DFT results

r²SCAN gives interstitial H near the interface of Al2O3 on In-terminated InP(001) (0.7 Å into the amorphous Al2O3 from interface 2, the lower cation-terminated (001) face of InP against Al2O3, bonded to 1 O at charge +1, bonded to 1 In at charge -1) (remark: one site in one model; a metastable level in HSE06; the H stays a proton, with its electrons on the stack's own atoms; the same calculation in HSE06 missed its lab check) a Fermi level position above the InP VBM where the stable charge state changes between 0 and -1 of 0.69 eV.